Calculated properties

lonsdaleite (C) [P6<sub>3</sub>/mmc, no. 194], (10-10)-oriented surface, 8.7 Å film, hydrogen-capped by DFT (r2SCAN) => conduction band minimum below the vacuum level 0.47 eV
trigonal HfZrTiN<sub>3</sub> [P3m1, no. 156], neutral titanium-on-hafnium antisite, 24-atom cell, from the pure elements by PET-OMat-S (machine-learned potential) => energy of formation 0.23 eV